Calculated properties

## monoclinic HfO2 [P21/c], interstitial H next to interstitial O, charge 0, spin 1/2, about C1 symmetry, nucleus: O with 1 H at 0.97 Å and 3 Hf at 2.26 to 2.38 Å, part of the defect, 2.02 Å from the atom with the most spin
HSE06 results
remark: this charge is never the stable one
¹⁷O HFC principal value A_ii (lowest in magnitude): -32.8 MHz
intermediate-magnitude principal value of the ¹⁷O hyperfine tensor: -34.1 MHz
principal component of A(¹⁷O) with the largest absolute value: -166 MHz
core-polarization contribution to the ¹⁷O isotropic hyperfine coupling constant: 36.9 MHz

## the gas-phase dissociation Ir(CO)(NO)⁺ → Ir(CO)⁺ + NO
ωB97M-V//ωB97X-D3(BJ) results
remark: not checked against measurements; unsure, as CCSD(T) disagrees; the double hybrid and the other functionals disagree
energy change on dissociation at 0 K: 2.07 eV

## first transition state in the aqueous cleavage of the Si-N bond of Si(OH)3-NHSiH3 (a cluster model of silicon nitride) by HF with HCl, 3 further explicit waters, etchant at 1 mol/L, its parts already together, associative path; at this point: Si-F forms and H transfer
B3LYP-D4/C-PCM results
Si–N distance to the leaving group: 1.884 Å
imag. freq. (abs. value): 211 cm-1
internuclear distance of the nascent Si–F bond: 2.328 Å
angle θ between the incipient bond and the bond to the leaving group (LG): 172 deg

## clean Ru(0001) surface, reaction Hf(NMe2)4 → Hf(NMe2)3* + NMe2* (Hf(NMe2)4 = tetrakis(dimethylamido)hafnium) at a full inhibitor layer of acetic acid (bound by AcOH → C2H3O2* + ½ H2; 7.6 per nm²), less one molecule per cell,, cell footprint 1.57 nm², gas pressure set to 10 Pa
transition-state theory on rev-vdW-DF2//r2SCAN+rVV10 results
remark: not checked against measurements; a surface atom is drawn up, over an unknown barrier; from a constrained structure, not a true saddle; with estimated vibrations
log10 of the first-order rate constant for reaction of the adsorbed species, in s⁻¹, at 250 °C: -41.0

## monoclinic HfO2(001) between Ti3AlC(001) electrodes, Al atom (bonded to 12 Ti at 2.82 to 3.06 Å; 4.1 Å into the electrode from the electrode's outer plane) in a stack
r2SCAN ΔSCF results
remark: atoms' shifts narrowly missed their lab check; one small model of the interface; the stack's own moments are left out; the frozen core made Al's shifts 12% off in test molecules
Al 2p CLS vs. mean BE inside the electrode: 0.07 eV

## bare MgO(100), C atom (bonded to 3 H and Ga; one of 3 alike) of intact adsorbed GaMe3, coverage 0.71 per nm²
r2SCAN on r2SCAN+rVV10 geometries results
ground-state partial charge on C from Bader analysis: -0.39 e
Q_Bader of C (final state, incl. core-hole charge): -1.24 e
Bader electrons gained by the adsorbate upon core-hole creation (overestimates the charge transfer): 0.13
spread of initial-state C 1s binding-energy shifts over like sites (maximum minus minimum): 0.07 eV

## aqueous reaction Si(NH₂)₂F-NHSiH₃ + NH₂O⁻ (Si–N scission, SiN_x cluster model), 3 added explicit waters, c(etchant) = 1 mol/L, along the associative path
PBE0-D3(BJ)/SMD//B3LYP-D4 results
remark: this method missed its lab check; probably overstates the barrier, as another protonated group would leave first; ωB97M-V's Si-N barriers are far below those from measured etch rates
free energy of activation ΔG_act (25 °C, max. rise from reactants or any prior minimum, even off-path): 63.0 kJ mol⁻¹
lg(k/s⁻¹) per bond from Eyring theory at 25 °C and c(etchant) = 1 mol/L: 1.8

## CH₃C(CH)NC(CH₃)N* dissociation into CH₃C(CH)N* and CH₃CN* on the Al/Ni-terminated NiAl(110) surface
RPBE//rev-vdW-DF2 results
reaction barrier measured from the adsorbed reactant: 1.50 eV

## Cr + Ta system (two neutral atoms in free space), lowest-energy state found, ratio of the interatomic potential to the unscreened nuclear repulsion
scalar-relativistic r2SCAN results
remark: not checked against measurements; lacks spin-orbit coupling, which matters here
screening function of the repulsive pair potential at 1.6 Å: 9.85e-05
screening function of the repulsive pair potential at 1.8 Å: -8.99e-05
screening function of the repulsive pair potential at 2 Å: -0.000140

## reaction Ti(C2H5)CpCl2* → TiCpCl2* + C2H5* on Al-terminated Al3Ti(110)
r2SCAN+rVV10//rev-vdW-DF2 results
remark: the same calculation in rev-vdW-DF2 missed its lab check; a bond is so stretched that an adsorbate may be little more than its pieces; may include the slab's own magnetism; the barrier may be far too high, as the path may not begin at the reactant's lowest pose
reaction barrier measured from the adsorbed reactant: 0.76 eV

## 4H-carborundum, Cu_Si, at a hexagonal (h) Si lattice site, total spin moment 2 μB in the +1 charge state and 3 μB in the 0 charge state
HSE06 results
remark: the spin is unsure; such values missed their lab check
photoluminescence linewidth at 0 K for recombination of a conduction-band electron with the defect in charge state +1: 0.31 eV

## Hf₀.₅Zr₀.₅O₂:Lu (6.25 cat%) in the monoclinic P21/c phase with compensating V_O on 1.56% of sites, lattice-matched to the polar phase's (111) plane under +2% biaxial strain, own minimum-energy orientation, cation disorder from a single Hf₁₅Zr₁₅Lu₂O₆₃ SQS
r2SCAN+rVV10 results
average Z*_Born(Lu): 3.80 e
average Z*_Born(Hf): 5.17 e
average Z*_Born(Zr): 5.25 e
average Z*_Born(O): -2.60 e

## single Au adatom on bare α-quartz SiO2(0001), closed by siloxane bridges
PBEsol results
remark: the same calculation in r2SCAN+rVV10 missed its lab check on metal adatoms
E_ad, free-atom reference (negative for exothermic adsorption): -0.069 eV

## Be + P system (two neutral atoms in free space), zero of energy at infinitely separated atoms, lowest electronic state obtained
scalar-relativistic r2SCAN results
remark: not checked against measurements
energy relative to the separated atoms at R = 0.7 Å: 70.90 eV
energy relative to the separated atoms at R = 0.8 Å: 46.86 eV
energy relative to the separated atoms at R = 0.9 Å: 32.14 eV
energy relative to the separated atoms at R = 1 Å: 22.16 eV
energy relative to the separated atoms at R = 1.1 Å: 14.84 eV
energy relative to the separated atoms at R = 1.2 Å: 9.454 eV

## gas-phase dissociative electron attachment e⁻ + ZnH(OMe) → Zn(OMe) + H⁻
B2GP-PLYP-D3(BJ)//ωB97X-D3(BJ) results
remark: not checked against measurements
E_th (thermochemical, 0 K): 2.85 eV

## Si dangling bond backed by two O and one Si near the SiO₂/Si(001) interface (model 2), 0.9 Å into the amorphous SiO2 from interface 1, total charge 0, reaction: Si-H + H2O → Si-OH + H2
HISS + transition-state theory with a kT/h prefactor results
remark: one path at one site in one model; the products have a lower arrangement; not checked against measurements
decadic logarithm of the ZPVE-corrected rate constant of the reverse reaction in s⁻¹ at 125 °C: -6.6
decadic logarithm of the ZPVE-corrected rate constant of the reverse reaction in s⁻¹ at 400 °C: 1.6